Computed values

## bond cleavage in SiH2I2* giving SiH2I* + I* on Si-terminated C54-TiSi2(111) after preadsorption of 17.6 Ti atoms nm⁻², A = 1.36 nm²
RPBE//rev-vdW-DF2 results
remark: no saddle, as the path falls straight to the products; a reactant or product has no intact minimum; further bonds break past the saddle
energy of the proposed path's top relative to the gas-phase reactant: -3.72 eV

## reaction Mo((CH3)3CN)2(N(CH3)2)2(g) + 3/4 NH3(g) → Mo(s) + 5/2 CH3C(CH3)NH(g) + 2 HN(CH3)2(g) + 1/4 CH3CN(g)
RPBE//rev-vdW-DF2 results
remark: this method missed its lab check, putting depositions too far uphill
electronic reaction energy: 0.97 eV
reaction free energy with each gas at 1 bar (200 °C): -1.60 eV
reaction free energy with each gas at 1 bar (300 °C): -2.10 eV
reaction free energy with each gas at 1 bar (400 °C): -2.59 eV

## interstitial Cl in amorphous InGaZnO4, at a site where it rests at charge -1 as a chloride ion, with Cl bonded to In at 2.65 Å, Zn at 2.75 Å, Zn at 2.75 Å, In at 2.95 Å, Fermi level at the conduction band minimum, against ½Cl2
HSE06 results
remark: a learned potential made the glass; not checked against measurements; one site in one model
formation energy (charge -1): -0.87 eV

## monoclinic P21/c Hf0.5Zr0.5O2 with 6.25% cation-site Y doping and 1.56% of O sites vacant for charge compensation, epitaxially strained to the (001) plane of the polar phase at -3% biaxial strain, in its own lowest-energy orientation, single Hf15Zr15Y2O63 SQS
r2SCAN+rVV10 results
effective coordination number of Y: 6.7
mean bond length of Y: 2.234 Å
effective coordination number of Hf: 6.5
mean bond length of Hf: 2.096 Å
effective coordination number of Zr: 6.5
mean bond length of Zr: 2.109 Å

## SiCl4 on clean α-Al2O3(0001), coverage 0.73 per nm², reacted: split into SiCl3 (on Al and O) and Cl (on Al), 1 Si-Cl bond opened
rev-vdW-DF2//r2SCAN+rVV10 results
remark: not checked against measurements; other products may be lower
reactive adsorption energy from the gas (negative if exothermic): -1.97 eV

## NiSi2 (nickel disilicide), (021) facet, fluorite-type, no reconstruction, stepped surface with (111) terraces ending in a full Si-Ni-Si layer, edge termination ranked most stable by PBEsol at the midpoint of the chemical potential range, minimum coordination number 6 (on Si), 1 extra Si atom per period with respect to the crystal and its terraces
PBEsol results
remark: not checked against measurements
work function: 4.8 eV

## diffusion of the Sc vacancy along the metastable form of the coincidence interface of Al3Sc(111) with N-terminated wurtzite AlN(000-1), matched at 4:13 surface cells, rotated by 13.9°, AlN strained by 3.2% and 3.2%
RPBE results
remark: the same calculation in r2SCAN missed its lab check; an idealized interface; the clean interface may be only metastable
segregation energy from the same defect in bulk Al3Sc (negative if bound): -1.06 eV

## amorphous SiO2 terminated with free OH groups at 1.4 per nm², etch step (*O)3Si(OH) + HF(g) + HF(g) → (*O)2SiF(OH) + *OH + HF(g) (HF breaking the Si-O back bond, with a second HF as the proton's relay), Si site with initial Si-O bond lengths of 1.62, 1.63, 1.65 and 1.66 Å, cleavage of the 1.66 Å bond, 1.45 nm² surface cell
r2SCAN+rVV10 results
remark: one patch of a glass that a learned potential made; one site of one small amorphous model; the surface is metastable, as it has a lower form
highest occupied level of the slab (before the step, relative to vacuum): -8.00 eV
lowest unoccupied level of the slab (before the step, relative to vacuum): -2.22 eV
change in the cell's outward dipole (at the transition state, from the surface before the step): 0.24 e Å

## 6-layer stack of BN in Ab Bc Ab Bc Ab Bc stacking, stacking written from the bottom layer up, anion sites capitalized
LDA results
remark: not checked against measurements
valence band maximum relative to the vacuum above: -5.984 eV
conduction band minimum relative to the vacuum above: -1.804 eV

## cubic LiMgPdSn (space group F-43m, No. 216), at the r2SCAN equilibrium geometry
r²SCAN results
mean Fermi velocity: 10.5 ×10⁵ m/s

## the gas-phase reaction CH3C(CH3)O → CH3C(CH2)O + H
r2SCAN+rVV10//PBE0-D3(BJ) results
remark: not checked against measurements
reaction enthalpy at 298 K: 380.4 kJ/mol

## hydrogenated silicon nitride glass (SiN:H, H atomic fraction 20%) represented by Si44N62H26, reaction Si-H + CH3OH → Si-OCH3 + H2 of one molecule with one Si-H bond, one 1.47 Å bond taken as typical, bond lengths at the attacked Si: 1.47 Å to H and 1.70, 1.73, 1.78 Å to N, outgoing H attached to 1 Si
r2SCAN+rVV10 results
remark: the glass is a bond-switching model
zero-point correction to the energy of the molecule beside the bond before it reacts (relative to the free gas and the empty glass): 0.12 eV
zero-point correction to the transition-state energy (relative to the free gas and the empty glass): -0.01 eV
zero-point correction to the reaction energy (from the free gas and the empty glass, with the by-product removed to the gas): -0.15 eV

## TiN(111) with a full O layer on the sites of the next N layer and one third of the O terminated by H, versus amorphous HfO2 (6.7 OH/nm²), initial uptake of MoO2Cl2 after the inhibitor (dimethylamino)trimethylsilane (100 Pa; a full layer wherever it stays), partial pressure of the precursor: 10 Pa
transition-state theory on optB88-vdW//r2SCAN+rVV10 (no better than guessing on published processes) results
remark: r2SCAN+rVV10 missed its lab check on sticking probabilities; first steps on ideal surfaces, not a film's selectivity; one patch of a glass that a learned potential made; the limits are for a further step that takes 1 s or no time; this approach missed its lab check on selectivity; uptake on oxidised TiN is rough
lower limit of log10 of the uptake rate on oxidised TiN over that on HfO2 (250 °C): 1.1
upper limit of log10 of the uptake rate on oxidised TiN over that on HfO2 (250 °C): 2.3

## HfZrO4 (space group Pc), C on O's site next to a vacancy of O, polar orthorhombic phase, Hf and Zr in alternate (001) planes, charge +3, spin 1/2, on the O site with 1 Hf and 2 Zr at a mean 2.11 Å and the O site with 2 Hf and 1 Zr at a mean 2.11 Å, about C1 symmetry, nucleus: O with 2 Hf at 2.11 to 2.26 Å and 2 Zr at 2.15 to 2.29 Å, 2.64 Å from the atom with the most spin
r2SCAN on HSE06 geometries results
remark: in a test radical the isotropic part was over 25% off the all-electron value
isotropic ¹⁷O hyperfine coupling a: -14.1 MHz
axial ¹⁷O hyperfine coupling b (A∥ = a + 2b): -3.54 MHz

## monoclinic hafnium(IV) oxide (space group P21/c, No. 14), P dopant on an O site, charge +2, spin 1/2, on the O site with 3 Hf at a mean 2.08 Å, about C1 symmetry, nucleus: O with 4 Hf at 2.12 to 2.28 Å, 2.77 Å from the atom with the most spin
PBEsol on HSE06 geometries results
remark: this charge is never the stable one
isotropic ¹⁷O hyperfine coupling a: -14.1 MHz
axial ¹⁷O hyperfine coupling b (A∥ = a + 2b): -5.61 MHz
quadrupole coupling eQVzz/h of ¹⁷O: 0.65 MHz
net spin on the atom (in its Voronoi cell): 0.043 electrons

## gas-phase dissociation InMe(NCO) → InMe + NCO
B2GP-PLYP-D3(BJ)//ωB97X-D3(BJ) results
remark: not checked against measurements
bond dissociation energy at 0 K: 2.69 eV

## hexagonal Al3Y (space group P63/mmc, No. 194), paired Al and Y vacancies
RPBE + transition-state theory with r2SCAN vibrations results
remark: the same calculation in r2SCAN missed its lab check on diffusion in compounds; a lower path may exist
log10 of the defect's own diffusion coefficient in cm²/s at 300 °C (along c): -15.9

## N on O's site in amorphous In-Ga-Zn oxide (In:Ga:Zn = 1:1:4), at an O site originally bonded to Zn at 1.87 Å, Zn at 1.92 Å, Zn at 1.93 Å, In at 2.24 Å
r²SCAN results
remark: a learned potential made the glass; not checked against measurements, and a related check on crystals missed; one site in one model; in a larger cell the conduction band may take its electrons
reaction energy of filling the O vacancy (negative if favourable) (from ½N2, charge 0 when empty and -1 when filled, Fermi level at the conduction band minimum): 1.15 eV
reaction energy of filling the O vacancy (negative if favourable) (from ½N2, charge +2 when empty and -1 when filled, Fermi level at the conduction band minimum): 0.70 eV

## 4H-SiC (space group P63mc), Be on Si's site next to interstitial H, 4H polytype, charge -1, nearly C3v symmetry, local vibrational mode: the 2nd highest of 4, mostly of atoms other than the defect's H and Be, in a phonon gap
r²SCAN results
share of the mode's kinetic energy (on a C 1.80 Å from the defect's Be): 0.22
share of the mode's kinetic energy (on a C 1.79 Å from the defect's Be, the higher in share of 2 such): 0.21
share of the mode's kinetic energy (on a C 1.79 Å from the defect's Be, the lower in share of 2 such): 0.18

## Ni adatom on porous free-standing graphene lacking one six-atom ring, with 6 in-plane N atoms taking the place of the rim atoms
rev-vdW-DF2 on r2SCAN+rVV10 geometries results
remark: the same calculation in r2SCAN+rVV10 missed its lab check
binding energy (at its deepest site, against the free atom, positive if bound): 4.44 eV
energy relative to an adatom on the pristine sheet (at its deepest site): -2.93 eV

## Mg-doped wurtzite BeO with Mg on 50% of cation sites, zero external stress, random alloy modelled by one Be24Mg24O48 SQS
r2SCAN+rVV10 results
mean Bader charge of Be: 1.76 e
mean Bader charge of Mg: 1.73 e
mean Bader charge of O: -1.75 e

## β-Si3N4 (0001) slab with 6.0 surface NH2 and 6.0 surface NH per square nanometer, etch step (*N)2(*NH)Si(NH2) + H2O(g) → (*N)2(*NH)Si(OH) + NH3(g) (H2O replacing NH2), cell area 1.50 nm²
r2SCAN+rVV10 results
length of the new Si-O bond in the product: 1.64 Å

## 6-atom W cluster on bare WC(0001), ending in W, most stable cluster geometry obtained, surface reaction not included
PBEsol results
remark: the same calculation in r2SCAN+rVV10 missed its lab check; a larger cell may hold a lower, longer shape
binding energy per atom against isolated adatoms (positive if bound): 0.80 eV
energy to detach one atom as an isolated adatom: 1.16 eV
energy per atom relative to the bulk metal: 1.41 eV
binding energy per atom against free atoms (positive if bound): 7.74 eV
energy to split into adsorbed clusters of 4 and 2 atoms: 1.34 eV
energy to split into adsorbed clusters of 3 and 3 atoms: 2.17 eV

## an O vacancy in amorphous In-Ga-Zn oxide (In:Ga:Zn = 2:1:2), mean over samples
HISS + transition-state theory with r2SCAN prefactors results
remark: a learned potential made the glass; not checked against measurements
activation energy of the defect's diffusivity (charge +2, 100 to 400 °C): 1.60 eV

## gaseous ClNO2, name: nitryl chloride
binary-encounter-Bethe (BEB) theory on Hartree-Fock orbitals with an ωB97M-V threshold results
remark: not checked against measurements
total electron-impact ionization cross section at 200 eV: 5.64 Å²
total electron-impact ionization cross section at 500 eV: 3.51 Å²
total electron-impact ionization cross section at 1000 eV: 2.18 Å²

## CH2 adsorbed on bare Ir(111), coverage 0.98 per nm², intact
r2SCAN+rVV10 results
remark: at best metastable, as a reacted form is lower in r2SCAN+rVV10
deformation energy of the surface: 0.19 eV
deformation energy of the adsorbate: 0.23 eV
interaction energy of the deformed adsorbate and surface: -4.68 eV
nonlocal dispersion term of the adsorption energy: -0.18 eV
zero-point energy change on adsorption: 0.19 eV
highest harmonic wavenumber of the adsorbate: 3054 cm-1

## H-terminated Si(111) (one H per surface Si atom), ordered monolayer of the alkyne C14H26 (Si-H* + R-C≡CH → Si-CH=CHR*, R = dodecyl)
optB88-vdW on rev-vdW-DF2 geometries results
remark: this kind of calculation missed its lab check
packing density with the lowest energy per molecule (out of 3.13, 3.91 and 5.21): 3.91 molecules/nm²

## attack of aqueous F⁻, accompanied by NH4⁺, on SiO2 (modeled by the SiF3-OSiH3 cluster) with rupture of the Si–O bond, reactants plus 3 explicit H2O, preformed etchant complex conc. 1 M, associative mechanism
DLPNO-CCSD(T)/CBS//B3LYP-D4 plus ωB97M-V/SMD solvation results
remark: this method missed its lab check
Gibbs energy of the reactant complex relative to the separated reactants (25 °C): 37.4 kJ/mol
Gibbs energy of the first intermediate relative to the separated reactants (adduct, 25 °C): -22.5 kJ/mol
Gibbs energy of the second transition state relative to the separated reactants (Si-O forms, 25 °C): -5.2 kJ/mol
Gibbs energy of the second intermediate relative to the separated reactants (adduct, 25 °C): -15.6 kJ/mol
Gibbs energy of the third transition state relative to the separated reactants (3 H transfers, 25 °C): 27.1 kJ/mol
Gibbs energy of the third intermediate relative to the separated reactants (adduct, 25 °C): 8.9 kJ/mol

## a-SiO2 on a-InGaZnO4 (model 2), Si atom (bonded to 3 O at 1.61 to 1.62 Å and 1 N at 1.69 Å; bonded to the added N; 5.2 Å into the amorphous SiO2 from the interface) at an O vacancy with added NH (charge 0; 6.3 Å into the amorphous SiO2 from the interface) in a stack
PBEsol ΔSCF on HSE06 geometries results
remark: atoms' shifts narrowly missed their lab check; one small model of the interface; the frozen core made Si's shifts 12% too large in test molecules
core-level Si 2p binding-energy shift (relative to the mean line inside the amorphous SiO2 without the defect): -0.39 eV
initial-state part of the Si 2p shift (relative to the mean line inside the amorphous SiO2 without the defect): -0.30 eV
final-state (screening) part of the Si 2p shift (relative to the mean line inside the amorphous SiO2 without the defect): -0.09 eV

## cubic GaP (gallium monophosphide) (space group F-43m, No. 216), Mn_Ga substitutional defect at a 30° Shockley partial with P core, Burgers vector 1/6⟨112⟩, line along ⟨110⟩, glide plane (111), core structure: glide set, with its core atoms paired along the line, one defect per 15.4 Å of line
HSE06 on r2SCAN geometries results
remark: the same calculation in r2SCAN missed its lab check in Si; includes the potential of a charged line, which depends on the cell
binding energy to the dislocation (positive if they attract, Fermi level 0.36 eV above the valence band): 0.71 eV
binding energy to the dislocation (positive if they attract, Fermi level 1.34 eV above the valence band): 0.65 eV

## the reaction SiCl3F* → SiCl2F* + Cl* on Ni/Si-terminated NiSi(111)
rev-vdW-DF2 results
remark: not checked against measurements
reaction energy (each species adsorbed separately): -1.43 eV

## NO adsorbed on Al-terminated γ-TiAl(110)
r2SCAN+rVV10//rev-vdW-DF2 results
remark: the same calculation in rev-vdW-DF2 missed its lab check on binding energies; the slab's lower magnetic state isn't used
harmonic free energy of adsorption at 10 Pa (200 °C): -2.61 eV
harmonic free energy of adsorption at 10 Pa (300 °C): -2.35 eV
harmonic free energy of adsorption at 10 Pa (400 °C): -2.09 eV